First-principles data

With r2SCAN+rVV10, we obtain for V3F14 in P21/c a shear modulus μ of 7 GPa and a Young's modulus (Y) of 17 GPa.
Calculations on the (310) surface plane of Ta$_{4}$RuTe$_{4}$ in #72 (slab: large) with learned potential, on a structure that it relaxed and DFT didn't yield a H adsorption energy from a machine-learned potential (geometry optimized with that potential, not DFT) of 0.47 eV, a ML-potential ΔE$_{ads}$(OOH) on the ML-relaxed, not DFT-relaxed, structure of 3.95 eV and a H adsorption energy minus OOH adsorption energy from a machine-learned potential (geometry optimised with that potential, not DFT) of -3.48 eV.